1. pseudomorphic double layer of gold on the (0001) surface of ruthenium: r2SCAN+rVV10 (remark: the added element's arrangement is assumed) d-band center of surface-layer Au relative to the Fermi level -3.93 eV